Calculated properties

When Si on Mo's site in a stack of amorphous Al2O3 between Mo(110) electrodes (in the electrode's outer plane at interface 1, at a site bonded to 3 Al + 10 Mo, 8.9×10¹³ per cm²) is calculated with hybrid DFT (HSE06) (remark: one site in one model; includes a wider rearrangement of the stack; only its sign was checked against measurements), the shift of the metal/oxide barrier for electrons (positive toward higher effective work function) is -0.46 eV.